## Pb2Pr4I3 (P-3m1)
r2SCAN meta-GGA results
λ⟨ω²⟩ (r2SCAN): 31 meV²
ω_log (r2SCAN): 8.4 meV

## Sc5SiSe5 (C2/m)
r2SCAN meta-GGA results
λ⟨ω²⟩ (r2SCAN): 113 meV²
ω_log (r2SCAN): 22.3 meV

## Sc3IrB7 (Cmcm)
r2SCAN meta-GGA results
λ⟨ω²⟩ (r2SCAN): 730 meV²
ω_log (r2SCAN): 41.4 meV

## Hf3Nb2B6 (Cmmm)
r2SCAN meta-GGA results
λ⟨ω²⟩ (r2SCAN): 665 meV²
ωln: 35.5 meV

## Cu7Ag (Fm-3m)
r2SCAN meta-GGA results
λ⟨ω²⟩ (r2SCAN): 50 meV²
ω_log (r2SCAN): 16.7 meV

## Ti6ON (P-31c)
r2SCAN meta-GGA results
λ⟨ω²⟩ (r2SCAN): 311 meV²
ω_log (r2SCAN): 29.3 meV

## Ta3Mo5 (Immm)
r2SCAN meta-GGA results
λ⟨ω²⟩ (r2SCAN): 113 meV²
ωln: 20.5 meV

## orthorhombic Ag3Sn
r2SCAN meta-GGA results
λ⟨ω²⟩ (r2SCAN): 39 meV²
ω_log (r2SCAN): 9.0 meV